First-principles data

| compound | symmetry | measured | method | remark | result |
|---|---|---|---|---|---|
| Cu6NiAl7Te14 | P-4m2, no. 115 | - | r2SCAN | the magnetic order is undecided | largest atomic moment 0.81 μB; magnetisation 0.02 T; size of the spin polarisation at Fermi level 100 %; lead of parallel spins over the best other order 1 meV per magnetic atom |
| YMgCl4 | P-3m1, no. 164 | - | r2SCAN+rVV10 | the magnetic order is undecided | largest atomic moment 0.33 μB; magnetisation 0.00 T |
| MnNb6O4 | P4/mmm | - | r2SCAN | - | largest atomic moment 3.72 μB; magnetisation 0.00 T; size of the spin polarisation at Fermi level 0.00 %; lead of parallel spins over the best other order -62 meV per magnetic atom |
| Ba2Fe6O11 | P-6, no. 174 | - | r2SCAN+U | - | largest atomic moment 3.65 μB; magnetisation 0.00 T; lead of parallel spins over the best other order -276 meV per magnetic atom |
| MnN2 | P-4m2, no. 115 | - | r2SCAN | - | largest atomic moment 0.72 μB; magnetisation 0.00 T; size of the spin polarisation at Fermi level 0.00 %; lead of parallel spins over the best other order -6 meV per magnetic atom |
| TlNiInI6 | C2/c, no. 15 | - | r2SCAN+U | - | largest atomic moment 1.56 μB; magnetisation 0.00 T; lead of parallel spins over the best other order -2 meV per magnetic atom |
| CaTi3O6 | Ia-3, no. 206 | - | r2SCAN | the magnetic order is undecided | largest atomic moment 0.53 μB; magnetisation 0.00 T; lead of parallel spins over the best other order -1 meV per magnetic atom |
| Ba6Si | P-3m1 | - | r2SCAN | - | largest atomic moment 0.06 μB; magnetisation 0.00 T; lead of parallel spins over the best other order -12 meV per magnetic atom |
| FeCoGe2 | Pm-3m, no. 221 | - | r2SCAN | - | largest atomic moment 1.87 μB; magnetisation 0.29 T; size of the spin polarisation at Fermi level 21 %; lead of parallel spins over the best other order -64 meV per magnetic atom |
| Mn2HfSe4 | P4_122, no. 91 | - | r2SCAN+rVV10 | - | largest atomic moment 4.35 μB; magnetisation 0.00 T; lead of parallel spins over the best other order -83 meV per magnetic atom |
| HgMn3Te4 | P-4m2 | - | r2SCAN+rVV10 | - | largest atomic moment 4.35 μB; magnetisation 0.00 T; lead of parallel spins over the best other order -93 meV per magnetic atom |
| Cr5C2Se | P1, no. 1 | - | r2SCAN | - | largest atomic moment 3.47 μB; magnetisation 0.48 T; size of the spin polarisation at Fermi level 21 % |
| Sr2RuIO6 | P-1 | - | r2SCAN | - | largest atomic moment 1.42 μB; magnetisation 0.00 T; lead of parallel spins over the best other order -62 meV per magnetic atom |
| CeTm2O4 | R-3m, no. 166 | - | r2SCAN+U | 4f moments left out | largest atomic moment 0.94 μB; magnetisation 0.00 T; size of the spin polarisation at Fermi level 0.00 % |
| AgGa2ZrO6 | P2_1/c, no. 14 | - | r2SCAN | - | largest atomic moment 0.30 μB; magnetisation 0.00 T; lead of parallel spins over the best other order -27 meV per magnetic atom |
| MnGa | Pmma, no. 51 | MnGa (L1_0, P4/mmm): saturation magnetisation = 0.78 T | r2SCAN | - | largest atomic moment 3.52 μB; magnetisation 0.00 T; size of the spin polarisation at Fermi level 0.00 %; lead of parallel spins over the best other order -60 meV per magnetic atom |